DFT results

| formula | case | functional | remark | result |
|---|---|---|---|---|
| clean Ru(0001) surface | reaction [C2H3O2]* + CoCp(CO)2 → [C2H3O2]Co(C5H5)(CO)* + CO (CoCp(CO)2 = dicarbonyl(cyclopentadienyl)cobalt) at a full inhibitor layer of acetic acid (bound by AcOH → C2H3O2* + ½ H2; 7.6 per nm²), surface cell area 1.57 nm² | r2SCAN+rVV10 | not checked against measurements | energy change of reaction from isolated reactants to adsorbed products 1.69 eV; ΔE_rxn (separated reactants → separated products) 1.79 eV |
| clean Mo(110) surface | reaction Mo(CO)6 → Mo(CO)5* + CO* at a full inhibitor layer of butyltrihydroxysilane (bound by Si(nBu)(OH)3 → SiC4H11O3* + ½ H2; 5.2 per nm²), surface cell area 1.54 nm² | rev-vdW-DF2//r2SCAN+rVV10 | not checked against measurements; an inhibitor lifts off the surface, over an unknown barrier; from a constrained structure, not a true saddle; includes a rearrangement of the surface; other bonds change too; the inhibitors move aside, over an unknown barrier; the reference layer relaxed to a lower form | ETS − E(separated reactants) 6.54 eV; energy barrier with respect to the adsorbed state 6.87 eV; shift of the transition-state energy by the inhibitor, inhibited less uninhibited surface, each at its best site 11.16 eV |
| amorphous SiO2 surface with an OH density of 4.1 nm⁻² | dicarbonyl(cyclopentadienyl)cobalt adsorbed on a full inhibitor layer of (dimethylamino)trimethylsilane (bound by SiMe3(NMe2) + H* → SiC3H9* + C2H7N; 2.8 per nm²), less one molecule per cell,, surface cell area 1.45 nm² | transition-state theory on rev-vdW-DF2//r2SCAN+rVV10 | not checked against measurements; one patch of a glass that a learned potential made; the slab has a lower form; with estimated vibrations | kB T² d ln k_des/dT for molecular desorption at 250 °C 0.47 eV; log10 of the rate constant for non-dissociative desorption in s⁻¹ at 150 °C 11.5; log10 of the rate constant for non-dissociative desorption in s⁻¹ at 250 °C 12.6 |
| monoclinic HfO2(-111) chlorinated to 2.3 Cl/nm² at terminal sites and 6.9 Cl/nm² at bridging sites | aniline adsorbed, surface cell area 1.31 nm² | transition-state theory on ωB97M-V//r2SCAN+rVV10 | not checked against measurements; includes the strain of a crowded layer | kB T² d ln k_des/dT for molecular desorption at 250 °C 0.61 eV; log10 of the rate constant for non-dissociative desorption in s⁻¹ at 150 °C 9.8; log10 of the rate constant for non-dissociative desorption in s⁻¹ at 250 °C 11.2; log10 of the rate constant for non-dissociative desorption in s⁻¹ at 350 °C 12.1; log10 of the rate constant for non-dissociative desorption in s⁻¹ at 450 °C 12.8 |
| (111)-oriented TiN terminated by a full monolayer of fluorine instead of the next plane of nitrogen | reaction F* + MoO2Cl2 → MoO2FCl2* (bound by one of its O in the place of that F), 0.93 nm² supercell, gas pressure 10 Pa | transition-state theory on optB88-vdW//r2SCAN+rVV10 | r2SCAN+rVV10 missed its lab check on sticking probabilities; a higher saddle may lie on the way; other bonds change too; the saddle may be that of another motion | base-10 logarithm of the reverse rate coefficient in s⁻¹ at 250 °C 3.6 |
| clean W(110) surface | H2 adsorbed on a full inhibitor layer of pyrrole (bound by pyrrole → C4H4N* + ½ H2; 4.7 per nm²), 1.48 nm² supercell, gas pressure 10 Pa | transition-state theory on rev-vdW-DF2//r2SCAN+rVV10 | r2SCAN+rVV10 missed its lab check on layers' densities and losses | log10 θ_mol,eq (fractional, non-reactive) at 250 °C -9.7 |
| clean Cu(111) surface | reaction Ru(tmm)(CO)3 → Ru(tmm)(CO)2* + CO* (Ru(tmm)(CO)3 = tricarbonyl(trimethylenemethane)ruthenium) at a full inhibitor layer of isopropanol (bound by iPrOH → C3H7O* + ½ H2; 3.4 per nm²), 1.48 nm² supercell, gas pressure 10 Pa | transition-state theory on r2SCAN+rVV10 | not checked against measurements; from a constrained structure, not a true saddle; the inhibitors move aside, over an unknown barrier; the product can fall back, so it assumes a further step that takes 1 s; the top may be a constrained point on the way into the layer; with estimated vibrations | log10 of the net rate per site in s⁻¹ at 150 °C, ignoring competing reactions -16.8; log10 of the net rate per site in s⁻¹ at 250 °C, ignoring competing reactions -16.1; log10 of the net rate per site in s⁻¹ at 350 °C, ignoring competing reactions -15.6 |
| amorphous Si3N4 with 4.3 NH2 and 4.3 NH per nm², carrying the product of N-H* + MoCp2H2 → N-MoH2(C5H5)* + CpH | reaction MoH2(C5H5)* + H2 → MoH3* + CpH, 1.16 nm² cell | ωB97M-V//r2SCAN+rVV10 | not checked against measurements; its edge-sharing tetrahedra may be unusually reactive; one patch of a glass that a learned potential made; the slab has a lower form | energy change of reaction from isolated reactants to adsorbed products 0.65 eV; ΔE_rxn (separated reactants → separated products) 2.75 eV; ΔEr for non-interacting reactants going to non-interacting products, with the surface annealed 2.20 eV; ΔE_des (gaseous product) 2.10 eV |